Ba2NiPtO6 [P21/m] by r2SCAN meta-GGA → shear modulus 36 GPa, Young's modulus 95 GPa
HfTiNb2C4 [P2/m] by r2SCAN meta-GGA → shear modulus 208 GPa, Young's modulus 500 GPa
CsPd2As2 [C2/m] by r2SCAN meta-GGA → shear modulus 14 GPa, Young's modulus 37 GPa
NaScTe [I4/mmm] by DFT (PBEsol) → shear modulus 18 GPa, Young's modulus 46 GPa
BiBO3 [R-3c] by r2SCAN meta-GGA → shear modulus 46 GPa, Young's modulus 123 GPa
shandite-type Ni3In2S2 by r2SCAN meta-GGA → shear modulus 41 GPa, Young's modulus 105 GPa
Sc14Sn4B18N3 [P-3m1] by DFT (PBEsol) → shear modulus 124 GPa, Young's modulus 292 GPa
Cu5TeS2 [Cmc21] by r2SCAN meta-GGA → shear modulus 17 GPa, Young's modulus 47 GPa